Calculated properties

bixbyite In2O3, complex of an Al substitutional on In and a N substitutional on O, charge 0, spin 1/2, on the In site with 6 O at a mean 2.18 Å, about C1 symmetry, nucleus: In with 5 O at 2.14 to 2.29 Å and 1 N at 2.22 Å, 2.22 Å from the atom with the most spin by r2SCAN on HSE06 geometries -> C_Q(¹¹⁵In) 101 MHz, N↑ − N↓ in the atom's Voronoi cell -0.006 electrons